DFT results

Calculations on InYS2 in R-3m with r²SCAN yield a density of 4.32 g/cm³, an energy above competing phases of 58 meV/atom and a cohesive energy of 4.73 eV/atom. With r²SCAN+D4, we obtain for NbCuCl6 in Cm a density of 3.13 g/cm³.